Simulation summary

formula, symmetry, system, functional, remark, result, experimental value
NaAgFe2O3, P212121, -, PBE+U, -, largest spin moment on one atom 3.680 μB, -
Co4GeSi3, R3, -, PET-OMat-S (machine-learned potential), -, formation energy -0.49 eV/atom, -
NbTi3Si4, Pmmm, -0.75% biaxial strain in the (100) plane, DFT (LDA), -, volume 14.1 Å³/atom, -
CdHgS2, R3m, -, DFT-PBE, -, bulk modulus 52 GPa, -
Li6CSe, P-6m2, at 12 GPa, DFT-PBEsol, doubtful, lattice constant c 6.771 Å, -
CrTi2VC4, C2/m, +1.6% biaxial strain in the (100) plane, GFN1-xTB (tight binding), -, "energy relative to the unstrained cell 6.789 meV/atom; mean in-plane stress, positive in tension 6.187 GPa", -
KLaZr2O6, P4/mmm, -, DFT-PBEsol, -, lattice constant a 4.089 Å; lattice constant c 8.298 Å; density 5.463 g/cm³; mean distance to the nearest neighbour 2.214 Å, -
TaNbP2, Pmm2, -0.5% biaxial strain in the (010) plane, DFT-PBEsol, -, volume 15.4 Å³/atom, -
LaYAl2O6, R32, -, GW (G0W0 from PBE), -, computed band gap 6.89 eV, -
ZrIr4Hg, F-43m, -, PET-OMat-S (machine-learned potential), -, shear modulus (Hill average) 64.90 GPa; Young's modulus (Hill average) 177.4 GPa; elastic constant C11 284.4 GPa; elastic constant C12 191.7 GPa; elastic constant C44 81.32 GPa, -
HfTiC2, Pmmn, -, PET-MAD-S 1.6 (machine-learned potential), -, bulk modulus 223 GPa, -
HfSi3C2Ge2, P3m1, -, rVV10, -, density 5.766 g/cm³; mean distance to the nearest neighbour 2.132 Å; lattice constant a 3.242 Å; lattice constant c 13.67 Å; mean distance from the Hf site to its first shell of neighbours 2.247 Å, -
Cs2NaCoF6, Fm-3m, -0.5% uniaxial strain along [111], DFT-PBEsol, -, net magnetic moment 0.40 μB/atom, -
Pb2SiC, P-6m2, -, rev-vdW-DF2, doubtful: it relaxed to a cell whose proportions differ from the given one's by over 8%, volume 27.4 Å³/atom, -
Ni, Fm-3m, started as Fmmm, MACE-MPA-0 (machine-learned potential), -, Poisson's ratio (Hill average) 0.308; longitudinal speed of sound in a polycrystal 6.195 km/s; transverse speed of sound in a polycrystal 3.261 km/s; elastic Debye temperature 489.3 K, "Poisson's ratio 0.31 (fcc, 298 K), longitudinal speed of sound 5850 m/s, or 5.85 km/s, transverse speed of sound 3 km/s (isotropic), Debye temperature 450 K (fcc)"
scheelite-type NaO4I, I41/a, -, MACE-MPA-0 (machine-learned potential), -, lowest optical phonon at the zone centre (negative if imaginary) 77.96 cm⁻¹, -
rock-salt PbTe, Fm-3m, -, DFT-PBEsol, -, hole mass (harmonic mean over directions) 0.123 m_e, hole mass 0.2 m_e (rock salt)
TaNbCN, P-6, +1.5% biaxial strain in the (11-20) plane, DFT-PBE, -, "density of states within about 0.4 eV of the Fermi level 0.357 states/eV per atom; energy relative to the unstrained cell 8.056 meV/atom; mean in-plane stress, positive in tension 7.379 GPa", -
sulphur (S), P3121, -, DFT-PBE, doubtful: it relaxed to a cell whose proportions differ from the given one's by over 8%, bulk modulus 10 GPa, "S (orthorhombic, Fddd): bulk modulus 7.7 GPa"
InGaN2, Pmmn, -, rev-vdW-DF2, doubtful: the gap is so narrow that the bands may be inverted, hole mass (harmonic mean over directions) 0.111 m_e, -
gadolinium cuprate (Gd2CuO4), I4/mmm, +3% biaxial strain in the (001) plane, DFT (r2SCAN), doubtful, density of states within about 0.2 eV of the Fermi level 0.112 states/eV per atom; spin polarisation near the Fermi level -11.10 %, -
In2Al2PAs3, R3m, -, DFT (r2SCAN), -, lattice constant a 3.820 Å; lattice constant c 38.05 Å; density 5.588 g/cm³; mean distance to the nearest neighbour 2.674 Å; shortest distance from P to its first shell of neighbours 2.540 Å; longest distance from P to its first shell of neighbours 2.781 Å, -
Sc2InGaO6, R3, -, hybrid DFT (HSE06), -, computed smallest direct gap 5.120 eV, -
TiSi2TaC4, P3m1, "+1.6% biaxial strain in the (11-20) plane, other dimensions held", DFT-PBE, -, "density of states within about 0.2 eV of the Fermi level 0.292 states/eV per atom; energy relative to the unstrained cell 8.130 meV/atom; mean in-plane stress, positive in tension 6.838 GPa", -